Crystal	System	Theory	Remark	Result
Ag substituting for Al at the coincidence interface of Al-terminated θ-CuAl2(001) with two sheets of graphene	solute coverage of one atom per 1.08 nm², surface unit cells matched 3:20, relative rotation 15°, 3.5% and -0.4% strain on graphene	r²SCAN+rVV10	not checked against measurements; an idealized interface, with no sites tried inside the graphene	surface segregation energy of a substitutional solute from bulk CuAl2 onto the CuAl2 fracture surface (< 0 when bound) -0.27 eV
Al-terminated θ-CuAl2(001)/TiN(001) coincidence interface with Zn on the Al site	1 solute per 0.72 nm², 1:4 surface unit cell match, twist angle 0°, TiN strain 0.3% and 0.3%	DFT-r2SCAN	not checked against measurements; an idealized interface, with no sites tried inside the TiN	segregation energy at the TiN fracture surface relative to substitutional solute in bulk CuAl2 (negative if favourable) 1.65 eV
Si substituting for Cu at the coincidence interface of Al-terminated θ-CuAl2(001) with Ta-terminated WC-type TaN(0001)	one solute atom per 1.08 nm², matched at 3:15 surface cells, rotated by 15°, TaN strained by 0.1% and -3.7%	DFT-r2SCAN	not checked against measurements; an idealized interface, with no sites tried inside the TaN; the fracture surfaces are metastable; a lower, rearranged form isn't counted; may depend strongly on the coverage; the host has moments that may be an artifact; the conductor would break within itself first	surface segregation energy of a substitutional solute from bulk CuAl2 onto the CuAl2 fracture surface (< 0 when bound) -0.72 eV